DFT results

rVV10 run on hexagonal GeSb4Te7 (P-3m1), -1.2% biaxial strain in the (0001) plane finished: frequency of the lowest Γ-point optical mode (negative values denote imaginary frequencies) = 14.63 cm⁻¹
GGA-PBE run on Hf3Si3N8 (P-6) finished: frequency of the lowest Γ-point optical mode (negative values denote imaginary frequencies) = 27.25 cm⁻¹, one-third of the trace of the high-frequency dielectric tensor = 5.524, n∞ (orientational average) = 2.350, optical anisotropy Δn (ne − no) = 0.068
MACE-MPA-0 (machine-learned potential) run on W2MoSi6 (C222), biaxially strained by +1.6% in the (100) plane finished: frequency of the lowest Γ-point optical mode (negative values denote imaginary frequencies) = 116.3 cm⁻¹
GGA-PBE run on double perovskite Cs2AgInF6 (Fm-3m) finished: frequency of the lowest Γ-point optical mode (negative values denote imaginary frequencies) = 59.39 cm⁻¹
MACE-MPA-0 (machine-learned potential) run on MoPb2 (P6_222) finished: frequency of the lowest Γ-point optical mode (negative values denote imaginary frequencies) = 40.98 cm⁻¹
PET-OMat-S (machine-learned potential) run on In2GaAsSb2 (Imm2) finished: frequency of the lowest Γ-point optical mode (negative values denote imaginary frequencies) = 41.87 cm⁻¹
GGA-PBE run on In3AsSb2 (Imm2), uniaxial strain ε = -0.75% along [100] finished: frequency of the lowest Γ-point optical mode (negative values denote imaginary frequencies) = 39.70 cm⁻¹
PET-OMat-S+D3(BJ) (machine-learned potential) run on Sn3S5Se (Cm) finished: frequency of the lowest Γ-point optical mode (negative values denote imaginary frequencies) = 50.44 cm⁻¹